Computed values

Task: estimate the r²SCAN+rVV10 result for non-polar orthorhombic (Pbcn) Hf0.5Zr0.5O2 with Ti on 3.12% of the cation sites (stress-free, one quasi-random Zr16Hf15TiO64 cell) (remark: not checked against measurements).
Answer: shortest lattice parameter of the pseudocubic cell 4.942 angstrom, pseudocubic lattice parameter b_pc, with a_pc ≤ b_pc ≤ c_pc 5.194 angstrom and longest pseudocubic lattice parameter 5.683 angstrom

Task: estimate the PBEsol ΔSCF on r²SCAN+rVV10 geometries result for a Hf atom (in C6H16HfN2; bonded to 2 N, and to 3 N of the surface) of the adsorbed product of the step N-H* + N-Hf(NEtMe)3* → (N)2Hf(NEtMe)2* + HNEtMe (earlier: Hf(NEtMe)4 binds at N-H and loses NEtMe as HNEtMe) on β-Si₃N₄ (0001) facet functionalized with NH₂ at 6.0/nm² and NH at 6.0/nm² (surface coverage 0.67 nm⁻²) (remark: not checked against measurements; the product may have lower forms; less sure for a transition metal in a compound).
Answer: hafnium 4f7/2 photoemission binding-energy shift ΔE_b, referenced to Hf bound to 4 N in tetrakis(ethylmethylamino)hafnium gas -0.93 eV

Task: estimate the scalar-relativistic Hartree-Fock result for a neutral Ca atom interacting with a neutral In atom in vacuum (lowest electronic state found, relative to the separated-atom limit) (remark: not checked against measurements).
Answer: interatomic potential at 0.25 Å 10149.2 eV, interatomic potential at 0.3 Å 6713.4 eV, interatomic potential at 0.35 Å 4524.8 eV, interatomic potential at 0.4 Å 3179.2 eV, interatomic potential at 0.45 Å 2308.9 eV and interatomic potential at 0.5 Å 1723.6 eV

Task: estimate the HSE06 on r²SCAN+rVV10 geometries result for a freestanding Hf₀.₅Zr₀.₅O₂ membrane with (001) faces and 6 cation layers, derived from the polar oIII polymorph (Pca2_1) (P_s along c, interleaved Hf and Zr atomic layers, H⁺(ads) on the negative surface and NH₂⁻(ads) on the positive, 1 each per 26 Å² cell) (remark: not checked against measurements).
Answer: E_surf (mean of both faces, relative to the crystal and free NH3 at 0 K) 1.37 J/m^2, relative energy ΔE taking the bulk m-phase (P21/c) and isolated NH₃ at 0 K as zero 443.8 meV per cation and parent bulk phase energy with the monoclinic (P21/c) bulk set to zero 67.1 meV per cation

Task: estimate the r2SCAN result for a Zn atom (neighbours O at 1.90, 1.96 and 2.00 Å; nearest metal Zn at 2.56 Å; 1.77 Å from the defect) with the most spin in its sphere at an O vacancy (charge +1; the missing O was bonded to 1 In, 1 Ga and 2 Zn; nearest metals Zn at 1.8 Å, Zn at 2.1 Å, In at 2.1 Å, Ga at 2.4 Å and Zn at 3.5 Å) in amorphous multicomponent oxide with In, Ga and Zn cations in a mole ratio of 1:1:2 (remark: a learned potential made the glass; it may ionize in a larger cell; this form is never the stable one in HSE06).
Answer: local s spin magnetization inside the PAW sphere 0.044 electrons, p-projected spin density integrated over the atomic PAW sphere 0.048 electrons and d component of the site-projected spin magnetisation (PAW sphere) 0.013 electrons

Task: estimate the HSE06 on r²SCAN+rVV10 geometries result for a perovskite cell of 8 SrHfO₃ units with co-substitution of 1 Hf by Ga and 1 O by F (lowest-energy configuration found, zero stress, space group P1) (remark: not checked against measurements).
Answer: calculated E_g 5.81 eV

Task: estimate the LAK result for Mg₂Au in #62 (geometry optimized at the r²SCAN level, axis convention b < a < c).
Answer: specific Sharvin conductance, (111) plane 0.710 ×10¹⁵ S/m²

Task: estimate the rev-vdW-DF2 result for NbZn₁₆ in #63 (remark: not checked against measurements).
Answer: enthalpy of formation at 298 K (harmonic approximation) -0.035 eV atom⁻¹

Q: What does r²SCAN+rVV10//rev-vdW-DF2 give for dissociation of adsorbed NHNH into 2 adsorbed NH on Ru(101̄1) (remark: not checked against measurements)?
A: The ΔE_rxn (species adsorbed separately) is -1.95 eV.

Q: What does RPBE give for a 2-atom Mo cluster on TiN(111), with a full layer of O in the places of the next N, and H on one O in three (unreacted with the surface) (remark: the same calculation in r2SCAN+rVV10 missed its lab check; an idealized termination)?
A: The energy of the heaped or upright form less the flat-lying form is 0.22 eV.

Task: estimate the r²SCAN-D4/SMD//B3LYP-D4 result for the aqueous reaction H3PO4 + InCl2(NH2)(H2O) → NH3 + P(O)(OH)2(OInCl2(H2O)) (undissociated molecules at 1 mol/L in pure water, no explicit solvent) (remark: checked against only a few measurements).
Answer: ΔG_rxn at 25 °C 4.3 kJ/mol

Q: What does RPBE give for a Pd adatom on Cu(111) (remark: the same calculation in r2SCAN+rVV10 missed its lab check on metal adatoms)?
A: The E_ads (vs. isolated atom, negative = bound) is -2.519 eV.

Task: estimate the ωB97M-V/SMD//B3LYP-D4 result for the cleavage of the Si–O bond in the Zr silicate model cluster Si(OH)₃-OZr(OH)₃ by aqueous HF in the presence of H₃O⁺ (3 extra explicit H2O, [preassociated etchant] = 1 M, associative mechanism) (remark: this method missed its lab check; the change with temperature is unreliable; the metal has fewer neighbors than in many solids, so may react far more easily than its film; the metal may hold too few waters; forms with a further bridge, which can be much lower, were left out).
Answer: Δ‡G at 80 °C (greatest increase from the reactants or any preceding local minimum) 49.6 kJ/mol and decadic logarithm of the Eyring–Polanyi rate per bond in s⁻¹ at 80 °C with the pre-formed etchant complex at 1 mol dm⁻³ 5.5

Q: What does HISS give for H_i point defect near the interface of a-Al₂O₃ on a-In₃GaZn₂O₈ (3.2 Å deep in the amorphous Al₂O₃ measured from interface #1, number of bonds: 1 to O for charge +1 e, 3 to Al for charge -1 e) (remark: one site in one model; the same calculation in HSE06 missed its lab check)?
A: The effective electron correlation energy, U_eff, of the defect in charge state 0 is -3.18 eV.

Task: estimate the HISS result for Cl on O's site in amorphous InGaZnO4 (cooled at 3 K/ps) (at an O site originally bonded to Ga at 1.84 Å, In at 2.06 Å, In at 2.12 Å, Fermi level at the conduction band minimum, against ½Cl2 and ½O2) (remark: a learned potential made the glass; not checked against measurements; one site in one model).
Answer: E_form, charge state +1 2.81 eV

Q: What does RPBE give for a 6-atom Ag cluster on bare TaC(100) (unreacted with the surface) (remark: the same calculation in r2SCAN+rVV10 missed its lab check)?
A: The energy of the heaped or upright form less the flat-lying form is 0.09 eV.

Q: What does B3LYP-D4/C-PCM give for the second intermediate in the aqueous cleavage of the Si-Sb bond of SiH2(OH)-SbH2 (a cluster model of antimony-doped silicon) by HF (3 further explicit waters, etchant at 1 mol/L, associative path; at this point: with the bond broken and a new group on the center)?
A: The Si(central)–Sb(leaving) bond length is 4.427 angstrom, the d(Si–F) of the new bond is 1.635 angstrom and the angle between the newly bound group and the leaving group at the reaction center is 90 °.

Q: What does r²SCAN on r²SCAN+rVV10 geometries give for one N2 molecule in a-Si₄O₅N₂ (site of lowest insertion energy in one supercell, nearest atom of the unperturbed glass 3.17 Å from its center, tightest contact N–O 3.05 Å) (remark: not checked against measurements; a learned potential made the glass)?
A: The solution energy E_sol (gas-phase reference, negative = bound) is -0.05 eV.

Q: What does r²SCAN+rVV10 give for the etch step (*Ge)2SiCl2 + HCl(g) → (*Ge)SiCl3 + *GeH (HCl breaking the Si-Ge back bond; once the site has reacted with 1 Cl2; Ge in place of two of the site's Si neighbours) on silicon (100)-(2×1) with a single chlorine on each dimer atom (surface area of 1.18 nm² per cell) (remark: this method missed its lab check on barriers; a lower path may exist; includes the strain of a crowded layer)?
A: The activation energy from the adsorbed state is 1.86 eV, the E_TS relative to the separated reactants is 1.68 eV, the activation energy of the reverse reaction is 1.76 eV and the effective activation energy E_a,eff (largest uphill climb from any state to a later one) is 1.86 eV.

Q: What does HSE06 give for YNiIn in #189 (relaxed using the r2SCAN functional)?
A: The specific Sharvin conductance, (0001) plane is 0.618 ×10¹⁵ S/m², the specific Sharvin conductance, (101̄0) plane is 0.406 ×10¹⁵ S/m², the specific Sharvin conductance, (112̄0) plane is 0.405 ×10¹⁵ S/m² and the specific Sharvin conductance, (101̄1) plane is 0.640 ×10¹⁵ S/m².

Q: What does r²SCAN+rVV10//rev-vdW-DF2 give for N2H4 adsorbed on Rh(111) precovered with 7.9 NH per nm² (1.01 nm² cell) (remark: the same calculation in rev-vdW-DF2 missed its lab check on clean surfaces; the layer rearranges into a higher form than its reference, and a lower one may exist; the slab's lower magnetic state isn't used)?
A: The surface binding energy of the adsorbate, E_b (negative if bound) is -0.75 eV and the weakening of adsorption relative to the clean surface (positive if weaker) is 1.01 eV.

Task: estimate the rev-vdW-DF2 result for the reaction 2/3 Al(CH3)3(g) + MoO2Br2(g) → Mo(s) + 2/3 AlBr3(g) + 2 CO(g) + 3 H2(g) (remark: this method missed its lab check, putting depositions too far uphill).
Answer: electronic contribution to the reaction energy 2.80 eV, Gibbs free energy of reaction at 200 °C and 1 bar partial pressure of each gas -0.06 eV, Gibbs free energy of reaction at 300 °C and 1 bar partial pressure of each gas -0.53 eV and Gibbs free energy of reaction at 400 °C and 1 bar partial pressure of each gas -1.01 eV

Task: estimate the r²SCAN-D4//PBE0-D3(BJ) result for the gas-phase reaction InMe2(dmp) + NH3 → InMe2(NH2) + NMe2Pr (dmp: 3-dimethylaminopropyl) (remark: not checked against measurements).
Answer: reaction enthalpy at 298 K 19.2 kJ/mol

Task: estimate the ωB97X-D3(BJ) result for gaseous SnF2(NH2)2⁺ (doublet, cation of: diamidodifluorotin).
Answer: Sn partial atomic charge (Hirshfeld) 0.98 e, Hirshfeld (stockholder) charge of each F atom -0.23 e, Hirshfeld charge of the most electron-rich amido ligand 0.04 e, most positive Hirshfeld fragment charge of an amido ligand 0.44 e, integrated spin density on the Sn atom (Hirshfeld partitioning) 0.04 and Hirshfeld atomic spin population of each F 0.00